GGA-PBEsol predicts that Sc3Ti3C5 in Cm (remark: the magnetic order is undecided) has a max. atomic moment of 0.05 Bohr magnetons, a magnetization of 0.07 T and a modulus of the electron spin polarization P(E$_F$) of 65 %. r²SCAN predicts that La3MnSi5 in Imma has a max. atomic moment of 3.49 Bohr magnetons, a magnetization of 0.00 T, a modulus of the electron spin polarization P(E$_F$) of 0.00 % and an energetic preference for ferromagnetism over the lowest-lying alternative ordering of -13 meV per magnetic atom. r2SCAN+rVV10 gives KCu$_2$GeSe$_4$ in No. 121 (remark: the magnetic order is undecided) a max. atomic moment of 0.08 Bohr magnetons, a magnetization of 0.02 T, a modulus of the electron spin polarization P(E$_F$) of 4 % and an energetic preference for ferromagnetism over the lowest-lying alternative ordering of 1 meV per magnetic atom. r²SCAN gives Ti$_4$MoN$_5$ in No. 139 a max. atomic moment of 0.43 Bohr magnetons, a magnetization of 0.00 T, a modulus of the electron spin polarization P(E$_F$) of 0.00 % and an energetic preference for ferromagnetism over the lowest-lying alternative ordering of -14 meV per magnetic atom. r²SCAN predicts that Ta$_3$Co$_2$Au$_3$ in No. 10 has a max. atomic moment of 1.71 Bohr magnetons, a magnetization of 0.00 T, a modulus of the electron spin polarization P(E$_F$) of 0.00 % and an energetic preference for ferromagnetism over the lowest-lying alternative ordering of -12 meV per magnetic atom. r²SCAN predicts that PdNb$_9$S$_{16}$ in No. 164 (remark: the magnetic order is undecided) has a max. atomic moment of 0.92 Bohr magnetons, a magnetization of 0.00 T, a modulus of the electron spin polarization P(E$_F$) of 0.00 % and an energetic preference for ferromagnetism over the lowest-lying alternative ordering of -1 meV per magnetic atom. r²SCAN gives Fe$_8$Co$_{16}$Sn$_7$P in No. 225 a max. atomic moment of 3.24 Bohr magnetons, a magnetization of 1.37 T, a modulus of the electron spin polarization P(E$_F$) of 88 % and an energetic preference for ferromagnetism over the lowest-lying alternative ordering of 83 meV per magnetic atom. r²SCAN predicts that Sr$_{10}$Ce$_2$Cu$_3$O$_6$N$_6$ in No. 71 (remark: the magnetic order is undecided) has a max. atomic moment of 0.22 Bohr magnetons, a modulus of the electron spin polarization P(E$_F$) of 80 % and an energetic preference for ferromagnetism over the lowest-lying alternative ordering of -1 meV per magnetic atom.